Calculated properties

When Zr2Sn3S5Se5 in P1 is calculated with r²SCAN+D3(BJ), the lattice parameter a is 3.734 Å, the lattice constant b is 6.096 Å and the unit-cell parameter c is 16.42 Å.